With DFT-r2SCAN, we obtain for the (111) surface plane of LaAuOSe (space group Cmme) (terminated by half a plane of Au over Se, from the bulk band edges) a conduction band minimum below the vacuum level of 3.93 eV. With DFT-r2SCAN, we obtain for the (100) surface plane of Ba2CaSeO6 (space group Fm-3m) (terminated by O over 2 Ba, from the bulk band edges) a conduction band minimum below the vacuum level of 1.12 eV. With DFT-HSE06, we obtain for the (11-20) surface plane of Y2AgAuS4 (space group P-6m2) (terminated by Y2AgAuS4 over Y2AgAuS4, from the bulk band edges) a conduction band minimum below the vacuum level of 3.10 eV. With DFT-HSE06, we obtain for the (011) surface plane of alpha-ZnSO4 (terminated by half a plane of ZnO2 over O, from the bulk band edges) a conduction band minimum below the vacuum level of 3.30 eV. With DFT-HSE06, we obtain for the (001) surface plane of Sm(SeO3)Cl (space group Pnma) (terminated by OCl over Se, from the bulk band edges) (remark: 4f levels left out) a conduction band minimum below the vacuum level of 2.20 eV. With DFT-HSE06, we obtain for the (100) surface plane of Y(NO3)3 (space group P21/c) (terminated by O over O and N, from the bulk band edges) a conduction band minimum below the vacuum level of 4.23 eV. With r²SCAN+rVV10, we obtain for the (010) surface plane of Pd2Se3 (space group Cmcm) (terminated by 2 Se over Se, from the bulk band edges) a conduction band minimum below the vacuum level of 4.65 eV. With DFT-HSE06, we obtain for the (10-14) surface plane of La2FeAlO6 (space group R-3) (terminated by 2 O over La2FeAlO2, from the bulk band edges) a conduction band minimum below the vacuum level of 3.24 eV. Calculations on the (001) surface plane of ordered Mg0.5Cd0.5Te0.25Se0.75 (space group C2) (terminated by half a plane of Te over Cd, from the bulk band edges) with DFT-HSE06 yield a conduction band minimum below the vacuum level of 4.62 eV. With DFT-r2SCAN, we obtain for the (011) surface plane of ScVPt2Sn2 (space group Pmn21) (terminated by Pt0.5Sn (out of ScPtSn) over VPtSn, from the bulk band edges) a conduction band minimum below the vacuum level of 4.14 eV. With DFT-r2SCAN, we obtain for the (001) surface of BaGd2PdO5 (space group P4/mbm) (ending in half a plane of O over BaPd, from the bulk band edges) a conduction band minimum below the vacuum level of 3.06 eV. Calculations on the (111) surface plane of FeSi-type RuSi (space group P213) (terminated by Ru over 3 Si, from the bulk band edges) with DFT-r2SCAN yield a conduction band minimum below the vacuum level of 4.46 eV. With DFT-HSE06, we obtain for the (010) surface of CdGeN2 (space group Pna21) (ending in N over CdGe, from the bulk band edges) a conduction band minimum below the vacuum level of 4.31 eV. With DFT-HSE06, we obtain for the (101) surface plane of BaP4Te2 (space group Pnma) (terminated by half a plane of Te over Ba, from the bulk band edges) a conduction band minimum below the vacuum level of 3.02 eV. With DFT-HSE06, we obtain for the (001) surface plane of Pr(HPO3)(H2PO2)·2H2O (space group P212121) (terminated by H over H and H, from the bulk band edges) (remark: 4f levels left out) a conduction band minimum below the vacuum level of 0.13 eV. With r²SCAN+rVV10, we obtain for the (11-20) surface of CdInPSe (space group R3m) (ending in CdInPSe over CdInPSe, from the bulk band edges) a conduction band minimum below the vacuum level of 4.69 eV. With DFT-HSE06, we obtain for the (010) surface plane of AgPtAsS2 (space group Cmc21) (terminated by Ag over S, from the bulk band edges) a conduction band minimum below the vacuum level of 4.02 eV. Calculations on the (01-18) surface plane of CuPt-ordered In0.5Ga0.5As (space group R3m) (terminated by InGaAs over As, from the bulk band edges) with r²SCAN+rVV10 yield a conduction band minimum below the vacuum level of 4.72 eV. With DFT-r2SCAN, we obtain for the (10-11) surface plane of Ca4PtO6 (space group R-3c) (terminated by O over 2 Ca, from the bulk band edges) a conduction band minimum below the vacuum level of 0.79 eV. With DFT-r2SCAN, we obtain for the (10-110) surface plane of ScInS2 (space group R-3m) (terminated by S over ScIn, from the bulk band edges) a conduction band minimum below the vacuum level of 3.84 eV. Calculations on the (011) surface plane of Na2ZrGe2O7 (space group P-1) (terminated by O over Zr, from the bulk band edges) with DFT-HSE06 yield a conduction band minimum below the vacuum level of 1.22 eV. Calculations on the (001) surface of LiUN2 (space group I41/amd) (ending in N over LiU, from the bulk band edges) with DFT-r2SCAN yield a conduction band minimum below the vacuum level of 1.49 eV. Calculations on the (11-20) surface plane of Ga3VO7 (space group R3m) (terminated by GaO over O, from the bulk band edges) with DFT-r2SCAN yield a conduction band minimum below the vacuum level of 4.60 eV. With DFT-r2SCAN, we obtain for the (100) surface plane of Bi14Mo5O36 (space group C2) (terminated by O over BiO, from the bulk band edges) a conduction band minimum below the vacuum level of 3.81 eV. Calculations on the (20-1) surface of BiMoO4F (space group C2/m) (ending in O over Bi, from the bulk band edges) with DFT-HSE06 yield a conduction band minimum below the vacuum level of 3.08 eV. With DFT-HSE06, we obtain for the (100) surface of InAl4S7 (space group Pmn21) (ending in AlS2 over AlS, from the bulk band edges) a conduction band minimum below the vacuum level of 5.08 eV. Calculations on the (111) surface plane of spinel Co3S4 (terminated by half a plane of Co over S, from the bulk band edges) with DFT-r2SCAN yield a conduction band minimum below the vacuum level of 5.45 eV. Calculations on the (001) surface plane of RbMnP2O7 (space group P21/c) (terminated by half a plane of O over O, Rb, P, PO, O, Mn2O6, O, PO, P, Rb, O and 2 O, from the bulk band edges) with DFT-HSE06 yield a conduction band minimum below the vacuum level of 5.04 eV. With r²SCAN+rVV10, we obtain for the (10-2) surface plane of SnPO3F (space group P21/c) (terminated by F (out of OF) over O (out of OF) and O, from the bulk band edges) a conduction band minimum below the vacuum level of 3.29 eV. Calculations on the (011) surface plane of orthorhombic MgB12C2 (terminated by 2 B over Mg, from the bulk band edges) with DFT-r2SCAN yield a conduction band minimum below the vacuum level of 3.00 eV. Calculations on the (110) surface plane of luzonite-type In0.25Ga0.75P (terminated by InGaP2 over P, from the bulk band edges) with DFT-r2SCAN yield a conduction band minimum below the vacuum level of 3.75 eV. Calculations on the (010) surface plane of Hg2(H4TeO6)(H6TeO6)·2H2O (space group P-1) (terminated by H (out of HO) over O (out of HO), H (out of HO), H, O (out of HO) and O, from the bulk band edges) with r²SCAN+rVV10 yield a conduction band minimum below the vacuum level of 2.12 eV.